Simulation summary

crystal & symmetry & method & remark & result \\
\hline
Ca₆YSe₈ & Fm3̄m, no. 225 & r2SCAN+rVV10 & metallic, and in good metals electrons carry most of the heat & Pugh ratio (K/G) 1.95; speed of longitudinal sound waves 4.46 km/s; shear wave velocity 2.46 km/s; average sound speed v_avg 2.74 km/s; characteristic Debye temperature Θ 272 K; minimum lattice thermal conductivity κ_min 0.58 W/m-K \\
MgRh₄Ga₃ & R3̄m, no. 166 & DFT (r2SCAN) & - & mean imaginary dielectric constant ε₂ due to interband transitions at wavelengths of 800 to 2500 nm 19 \\
CaCo₂(P₂O₇)₂ & P1, no. 1 & r2SCAN+U & - & modulus of rigidity 47.6 GPa; E 120 GPa; Poisson's coefficient ν 0.26; D_calc 3.38 g/cc; B 79.8 GPa; AU 0.71 \\
Rb₂UIBr₅ & Cm, no. 8 & r2SCAN+U & - & conduction-band density-of-states effective mass 5.6 m_e; effective density of states in the conduction band at 300 K 3.4e+20 cm^-3; energy separation to the next conduction band of the same spin 0.01 eV; energy separation to the opposite-spin conduction band minimum 1.04 eV; hole eff. mass 6.7 m_e; m*_DOS,h 4.3 m_e \\